Calculated properties

| formula | symmetry | system | theory | surface energy [J/m2] |
|---|---|---|---|---|
| GaAl4As5 | Cm | (010) surface, 4.0 Å film | DFT (r2SCAN) | 0.66 |